{"compound": "chalcopyrite CdP2Si", "system": "biaxially strained by +2% in the (100) plane, cell otherwise fixed", "method": "r2SCAN", "wavenumber of the lowest-lying optical phonon at the Brillouin zone centre (negative if imaginary) [cm⁻¹]": 71.39, "mean clamped-ion dielectric constant": 9.731, "polarization-averaged long-wavelength refractive index": 3.119, "observed": "unstrained CdP2Si (I-42d): refractive index = 3.379 (at 632.8 nm, along c, 300 K)"}
{"compound": "CInTi2 MAX phase", "system": "uniaxial strain ε = -2.25% along [0001]", "method": "r2SCAN", "average DOS within approximately ±0.2 eV of the Fermi level [states/eV per atom]": 0.290, "E(ε) − E(0) [meV/atom]": 6.182, "uniaxial stress (+ tensile, − compressive) [GPa]": -5.896}